Relaxed structures from a DFT study of the aqueous cleavage of the V-O bond of VO(OH)2-OVO(OH)2 (a cluster model of V2O5) by F⁻; 3 further explicit waters

They can include metastable forms and fragments. Learned potentials proposed many of the starting structures.

An intermediate (1 F, 10 H, 10 O and 2 V atoms, charge -1, singlet), relaxed in B3LYP-D4 in a continuum of water:
23
pbc="F F F"
O -1.736 -2.398 0.378
V -1.929 -0.601 0.306
O -3.262 -0.154 1.069
O -1.993 -0.089 -1.427
O -0.581 0.102 1.009
V 1.209 0.644 1.703
O 0.859 2.233 1.709
O 0.952 0.019 3.169
O 1.745 -0.405 -0.035
F 3.057 0.767 1.796
O 0.949 -2.949 0.162
O 0.562 0.821 -2.082
O 0.718 3.309 -0.876
H 1.447 -1.36 -0.006
H -2.814 0.273 -1.801
H -2.433 -2.963 0.75
H 1.3 0.003 -0.839
H -0.033 -2.888 0.231
H 1.116 -3.476 -0.634
H -0.373 0.542 -1.972
H 0.589 1.742 -1.725
H 0.751 3.003 0.058
H -0.101 3.824 -0.942

An intermediate (1 F, 10 H, 10 O and 2 V atoms, charge -1, singlet), relaxed in B3LYP-D4 in a continuum of water:
23
pbc="F F F"
O -2.165 1.56 -1.148
V -0.155 -1.323 0.044
O 0.789 -2.265 1.173
O -0.625 0.037 0.741
O 0.841 -0.908 -1.367
V 1.514 0.608 -2.08
O 2.58 0.228 -3.234
O 2.259 1.486 -0.928
O 2.411 1.441 1.841
F 0.151 1.565 -2.799
O 1.912 -0.922 3.1
O -1.553 -2.231 -0.502
O -3.602 -0.783 -1.308
H -2.394 -1.729 -0.754
H -4.337 -0.704 -0.681
H -1.488 1.629 -1.848
H 1.784 2.121 2.133
H 1.294 -0.731 3.823
H 2.08 -0.046 2.661
H -3.165 0.106 -1.311
H 1.203 -1.787 1.971
H -1.66 1.215 -0.385
H 2.327 1.431 0.859

An intermediate (1 F, 10 H, 10 O and 2 V atoms, charge -1, singlet), relaxed in B3LYP-D4 in a continuum of water:
23
pbc="F F F"
O -2.139 1.63 -0.987
V -0.145 -1.273 0.139
O 0.838 -2.237 1.213
O -0.607 0.077 0.876
O 0.813 -0.829 -1.28
V 1.52 0.626 -2.089
O 2.423 0.155 -3.344
O 2.448 1.465 -1.047
O 1.759 1.501 1.673
F 0.154 1.663 -2.676
O 2.375 -0.898 2.85
O -1.549 -2.174 -0.388
O -3.585 -0.708 -1.16
H -2.391 -1.665 -0.632
H -4.314 -0.631 -0.524
H -1.631 1.274 -0.231
H 0.835 1.217 1.541
H 2.061 -0.848 3.766
H 2.236 0.012 2.477
H -3.144 0.18 -1.158
H 1.406 -1.773 1.917
H -1.468 1.708 -1.69
H 2.106 1.529 0.753

The products' complex (1 F, 10 H, 10 O and 2 V atoms, charge -1, singlet), relaxed in B3LYP-D4 in a continuum of water:
23
pbc="F F F"
O 0.848 3.858 0.525
V 0.283 2.477 -0.079
O 1.398 1.888 -1.396
O 0.213 1.307 1.104
O -1.377 2.711 -0.75
V -2.154 -1.221 -0.637
O -2.129 -2.826 -0.641
O -1.246 -0.677 -1.855
O -1.358 -0.688 1.004
F -3.828 -0.604 -0.77
O 2.057 -0.852 1.14
O 0.107 -2.335 2.255
O 1.624 -0.848 -1.613
H 2.024 2.512 -1.799
H 1.651 0.137 -1.608
H 0.933 -1.922 1.877
H -0.853 -1.414 1.547
H 1.557 -0.02 1.278
H 1.967 -0.987 0.166
H -1.703 3.614 -0.9
H 0.066 -3.229 1.88
H -0.753 0.15 1.013
H 0.673 -1.029 -1.739

The products' complex (1 F, 10 H, 10 O and 2 V atoms, charge -1, singlet), relaxed in B3LYP-D4 in a continuum of water:
23
pbc="F F F"
O 1.188 2.098 -0.854
V 1.607 0.565 -1.685
O 2.597 0.891 -2.891
O 2.412 -0.495 -0.536
O 0.181 -0.192 -2.361
V -0.051 0.329 2.099
O -1.542 0.394 1.114
O 0.858 -0.955 1.608
O 0.781 1.693 1.833
F -0.462 0.172 3.837
O -1.68 2.368 -0.68
O 0.106 -3.295 0.35
O -1.545 -1.474 -0.913
H -1.675 1.189 0.518
H -1.648 -0.861 -0.148
H 0.4 -2.544 0.915
H -0.337 -3.909 0.956
H -1.868 3.255 -0.337
H -0.73 2.386 -0.919
H -0.503 -0.679 -1.774
H 1.874 -0.73 0.279
H 1.07 2.022 0.129
H -1.033 -2.229 -0.538

The reactants' complex (1 F, 10 H, 10 O and 2 V atoms, charge -1, singlet), relaxed in B3LYP-D4 in a continuum of water:
23
pbc="F F F"
O -0.398 -1.094 -3.98
V 0.213 -0.534 -2.592
O 1.754 -1.07 -2.392
O 0.253 1.287 -2.575
O -0.827 -1.099 -1.203
V -1.131 -1.219 0.521
O -2.603 -1.786 0.765
O -0.974 0.383 1.248
O -0.007 -2.336 1.285
F 2.43 -1.625 1.523
O 1.038 1.874 0.034
O -2.935 1.513 2.619
O 2.816 -0.037 -0.171
H -3.788 1.387 2.173
H -0.388 1.772 -3.12
H -1.725 0.806 1.766
H 0.963 -2.058 1.37
H 0.725 1.845 -0.898
H 0.314 1.437 0.537
H 2.171 0.736 -0.032
H 2.637 -0.804 0.661
H -3.044 1.084 3.483
H 2.504 -0.46 -1.024

The reactants' complex (1 F, 10 H, 10 O and 2 V atoms, charge -1, singlet), relaxed in B3LYP-D4 in a continuum of water:
23
pbc="F F F"
O -0.877 1.044 -1.119
V -0.057 -0.452 -1.609
O -0.525 -0.86 -3.078
O 1.683 -0.2 -1.64
O -0.447 -1.721 -0.468
V -0.312 -2.251 1.279
O -0.958 -3.725 1.443
O 1.447 -2.262 1.758
O -1.098 -1.18 2.241
F 1.503 2.018 2.012
O -0.765 1.426 1.568
O 2.769 -0.055 0.735
O -2.65 2.27 -2.658
H -0.9 0.49 1.875
H 2.122 -0.095 -0.726
H 1.928 -3.104 1.696
H 0.5 1.763 1.823
H -2.283 2.462 -3.536
H -0.858 1.373 0.583
H 2.382 0.71 1.213
H -1.549 1.497 -1.714
H 2.362 -0.847 1.157
H -3.416 1.699 -2.834
